triclinic AlScBr₅Cl [#1] | PBE | density: 3.849 g/cm³ | mean distance to the nearest neighbour: 2.495 Å | lattice constant a: 6.535 Å | lattice constant b: 6.539 Å | lattice constant c: 6.954 Å | mean distance from Cl to its 2 nearest neighbours: 2.457 Å
Ni4HfZrSi4 [Cmmm] | PBEsol | density: 7.688 g/cm³ | mean distance to the nearest neighbour: 2.369 Å | lattice constant a: 5.266 Å | lattice constant b: 9.613 Å | lattice constant c: 5.263 Å | mean distance from Ni to its 4 nearest neighbours: 2.243 Å
cubic Ta₄SiC₃ [#221] | PBE | density: 12.90 g/cm³ | mean distance to the nearest neighbour: 2.332 Å | mean distance from C to its 6 nearest neighbours: 2.332 Å | mean distance from Si to its 6 nearest neighbours: 2.332 Å
tetragonal GaAlAg₂Se₄ [#82] | PBEsol | density: 5.393 g/cm³ | mean distance to the nearest neighbour: 2.458 Å | lattice constant a: 5.914 Å | lattice constant c: 11.06 Å | mean distance from Ga to its 4 nearest neighbours: 2.424 Å | mean distance from Al to its 4 nearest neighbours: 2.406 Å
orthorhombic ZnMg₃S₂O₂ [#65] | PBEsol | density: 3.547 g/cm³ | mean distance to the nearest neighbour: 2.239 Å | lattice constant a: 7.003 Å | lattice constant b: 9.130 Å | lattice constant c: 3.433 Å | mean distance from O to its 6 nearest neighbours: 2.403 Å
hexagonal GeO₂ [#182] | PBE | density: 3.163 g/cm³ | lattice constant a: 5.210 Å [experiment: GeO2 (phase not stated): density = 4.28 g/cm³]
orthorhombic Hf₂SnO₆ [#21] | PBEsol | density: 4.370 g/cm³ | mean distance to the nearest neighbour: 1.934 Å | lattice constant a: 6.091 Å | lattice constant b: 10.63 Å | lattice constant c: 6.708 Å | mean distance from Hf to its 4 nearest neighbours: 1.935 Å
rhombohedral Ga₃ScO₆ [#146] | LDA | density: 5.863 g/cm³ | mean distance to the nearest neighbour: 1.930 Å | lattice constant a: 5.039 Å | lattice constant c: 13.53 Å | mean distance from Ga to its 6 nearest neighbours: 1.995 Å
monoclinic Nb₃TaAs₄O₂₀ [#6] | PBE | density: 3.931 g/cm³ | mean distance to the nearest neighbour: 1.759 Å | lattice constant a: 6.945 Å | lattice constant b: 5.567 Å | lattice constant c: 11.79 Å | β of the conventional cell: 90.02 °
monoclinic Ge₂BiSbTeSe₄ [#8] | PBE | density: 5.714 g/cm³ | mean distance to the nearest neighbour: 2.660 Å | lattice constant a: 13.27 Å | lattice constant b: 5.868 Å | lattice constant c: 9.445 Å | β of the conventional cell: 133.4 °
cubic Ga₄SbAs₃ [#215] | PBE | density: 5.137 g/cm³ | mean distance to the nearest neighbour: 2.529 Å | lattice constant a: 5.869 Å | mean distance from Sb to its 4 nearest neighbours: 2.624 Å | mean distance from As to its 4 nearest neighbours: 2.515 Å
cubic TiSi₃C₄ [#215] | PBEsol | density: 3.405 g/cm³ | mean distance to the nearest neighbour: 1.914 Å | lattice constant a: 4.446 Å | mean distance from Si to its 4 nearest neighbours: 1.901 Å | mean distance from Ti to its 4 nearest neighbours: 2.001 Å
Co2Pd3PtNi2 [Amm2] | PBEsol | density: 12.25 g/cm³ | mean distance to the nearest neighbour: 2.590 Å | lattice constant a: 2.653 Å | lattice constant b: 14.42 Å | lattice constant c: 5.310 Å | mean distance from Pt to its 12 nearest neighbours: 2.613 Å
monoclinic AlGa₇Sb₂PAs₅ [#6] | PBEsol | density: 5.082 g/cm³ | mean distance to the nearest neighbour: 2.448 Å | lattice constant a: 7.046 Å | lattice constant b: 4.067 Å | lattice constant c: 13.48 Å | β of the conventional cell: 100.0 °
Ba3SrMn4O12 [P-3m1] | PBE (remark: not the ground state) | density: 5.851 g/cm³ | mean distance to the nearest neighbour: 2.110 Å | lattice constant a: 5.662 Å | lattice constant c: 9.316 Å | mean distance from Sr to its 12 nearest neighbours: 2.891 Å | mean distance from Ba to its 12 nearest neighbours: 2.862 Å
monoclinic TaYO₄ [#14] | PBEsol | density: 7.113 g/cm³ | mean distance to the nearest neighbour: 2.011 Å | lattice constant a: 5.832 Å | lattice constant b: 4.949 Å | lattice constant c: 5.760 Å | β of the conventional cell: 110.4 ° [experiment: TaYO4 (phase not stated): density = 7.5 g/cm³ (Nb-activated phosphor)]
monoclinic VMo₂WS₃O₅ [#8] | PBE+D3(BJ) | density: 6.053 g/cm³ | mean distance to the nearest neighbour: 2.093 Å | lattice constant a: 22.71 Å | lattice constant b: 2.928 Å | lattice constant c: 5.024 Å | β of the conventional cell: 98.03 °
CsRbMnHgF6 [F-43m] | PBEsol | density: 4.940 g/cm³ | mean distance to the nearest neighbour: 2.218 Å | lattice constant a: 9.246 Å | mean distance from Rb to its 12 nearest neighbours: 3.305 Å | mean distance from Cs to its 12 nearest neighbours: 3.305 Å
triclinic Pt₄Pd₂La₉ [#1] | r2SCAN | density: 8.868 g/cm³ | mean distance to the nearest neighbour: 3.002 Å | lattice constant a: 7.799 Å | lattice constant b: 7.856 Å | lattice constant c: 7.862 Å | mean distance from Pt to its 9 nearest neighbours: 3.142 Å
Ag3SbO4 [P-43n] | r2SCAN | density: 6.863 g/cm³ | mean distance to the nearest neighbour: 2.075 Å | lattice constant a: 6.270 Å | mean distance from Sb to its 4 nearest neighbours: 1.905 Å
tetragonal Ti₃ZrO₈ [#121] | PBEsol | density: 4.962 g/cm³ | mean distance to the nearest neighbour: 1.895 Å | lattice constant a: 4.840 Å | lattice constant c: 10.37 Å | mean distance from Zr to its 4 nearest neighbours: 2.071 Å | mean distance from Ti to its 4 nearest neighbours: 1.890 Å
monoclinic In₃ScY₂N₆ [#6] | PBE | density: 5.777 g/cm³ | mean distance to the nearest neighbour: 2.187 Å | lattice constant a: 6.667 Å | lattice constant b: 4.849 Å | lattice constant c: 6.672 Å | β of the conventional cell: 119.8 °
smithsonite (ZnCO3) [R-3c] | PBE | density: 4.244 g/cm³ | mean distance to the nearest neighbour: 1.468 Å | lattice constant a: 4.720 Å | lattice constant c: 15.26 Å | mean distance from Zn to its 6 nearest neighbours: 2.145 Å [experiment: density = 4.4 g/cm³ (hexagonal, 293 K), a = 4.653 Å (smithsonite)]
In2BP3 [Imm2] | PBEsol | density: 4.644 g/cm³ | mean distance to the nearest neighbour: 2.174 Å | mean distance from P to its nearest neighbour: 2.023 Å